First-principles data

r2SCAN+U predicts that MnCrCl₄ (P2₁2₁2, orthorhombic) has a theoretical density of 3.02 g/cm^3.
PBEsol predicts that TaNbN (P31m, trigonal) has a theoretical density of 12.12 g/cm^3 and a density of states at the Fermi energy of 0.36 per eV per atom.
r2SCAN+rVV10 predicts that MgMn4Ni5 (Cmmm) has a theoretical density of 7.36 g/cm^3, an energy relative to the most stable decomposition products of 147 meV atom⁻¹, an atomization energy per atom of 4.13 eV atom⁻¹ and a density of states at the Fermi energy of 0.61 per eV per atom.
r²SCAN gives TaNb₂C₃ (P6₃/mmc, hexagonal) a theoretical density of 9.79 g/cm^3, an atomization energy per atom of 7.87 eV atom⁻¹ and a density of states at the Fermi energy of 0.34 per eV per atom.